Calculated properties

[r²SCAN+rVV10] Bi2PdHfO6 (P21/c, #14): V/N = 14.0 Å³ per atom
[r2SCAN meta-GGA] chalcopyrite BeSiP2, (102) facet: surface energy per unit area = 1.27 J m⁻²
[r2SCAN meta-GGA] Fe3Co4Zn (P4/mbm, #127): V/N = 11.5 Å³ per atom
[r²SCAN+rVV10] AcSbS3 (P21/c, #14): theoretical energy gap = 2.05 eV
[r2SCAN meta-GGA] CsI2Cl (R3m, #160): crystal density = 4.04 g/cm3, E_coh = 2.23 eV/atom
[r²SCAN+rVV10] Cs8CrO5(N3)3F (P1, #1), (100) facet, NM calculation: surface energy per unit area = 0.24 J m⁻²
[r²SCAN+rVV10] CuAuGeSe3 (Pca21, #29): ΔH_f = -0.18 eV/atom
[r²SCAN+rVV10] AgSbSe (P-3m1, #164): modulus of rigidity = 18 GPa, Young modulus = 48 GPa